Formula	Functional	Remark	Thermodynamic threshold (T = 0 K) [eV]
gas-phase dissociative electron attachment e⁻ + YHEt2 → YHEt⁻ + C2H5	PBE0-D3(BJ)//ωB97X-D3(BJ)	not checked against measurements	1.93
gas-phase ion-pair formation e⁻ + RhCp(C2H4)2 → RhCp(C2H4)⁻ + C2H4⁺ + e⁻	ωB97M-V//ωB97X-D3(BJ)	not checked against measurements	10.77
gas-phase dissociative electron attachment e⁻ + SiCl3(NEtMe) → SiCl2(NEtMe)⁻ + Cl	r²SCAN-D4//ωB97X-D3(BJ)	not checked against measurements	2.52
GaHBr⁺ formation from gas-phase GaH₂Br (e⁻ + GaH₂Br → GaHBr⁺ + H + 2e⁻)	PBE0-D3(BJ)//ωB97X-D3(BJ)	not checked against measurements	10.57
gas-phase ion-pair process e⁻ + Si(SH)₃ → Si(SH)₂⁺ + SH⁻ + e⁻	ωB97M-V//ωB97X-D3(BJ)	not checked against measurements	8.27
dissociative electron capture by GeCl(NH₂)₃ in the gas phase giving GeCl(NH₂)₂ + NH₂⁻	ωB97M-V//ωB97X-D3(BJ)	not checked against measurements	3.02
gas-phase dissociative ionization e⁻ + TeH(SMe) → Te(SMe) + H⁺ + 2 e⁻	ωB97M-V//ωB97X-D3(BJ)	not checked against measurements	15.98
gas-phase dissociative electron attachment e⁻ + TaCl5(NMe3) → TaCl4(NMe3)⁻ + Cl	PBE0-D3(BJ)//ωB97X-D3(BJ)	not checked against measurements	2.02